WC gives disodium sulfate-V ((001) in-plane biaxial strain of +4.5%, no out-of-plane cell relaxation) a strain-induced change in total energy of 14.12 meV per atom and a mean in-plane normal stress in the tension-positive convention of 3.369 GPa.